## Sc-Pt-Cu compound Sc$_{2}$PtCu$_{2}$ [Immm, #71]
DFT (r2SCAN) results
shear modulus: 34.7 GPa
Young's modulus: 95.0 GPa
Poisson's ratio ν: 0.37
density ρ: 8.31 g/cm³
bulk modulus under hydrostatic loading: 118 GPa
universal anisotropy index A^U: 2.4